With optB88-vdW//rev-vdW-DF2, we obtain for Ru(acac)3* decomposition to Ru(acac)2* and acac* over Ru(101̄1) (acac: acetylacetonate) (remark: the same calculation in rev-vdW-DF2 missed its lab check) a TS energy vs. gas-phase reactant of -4.88 eV.
With rev-vdW-DF2, we obtain for splitting of chemisorbed HF into fluorine and hydrogen adatoms on Mo(110) pre-covered by fluorine at 7.1 atoms/nm² (1.12 nm² cell) (remark: this method missed its lab check on clean surfaces' barriers; any barrier to entering the layer is left out) a TS energy vs. gas-phase reactant of 0.19 eV.